compound, symmetry, system, method, "calculated direct gap Eg,dir [eV]"
SnSi3, No. 156, uniaxial [0001] strain of -1%, HSE, 0.620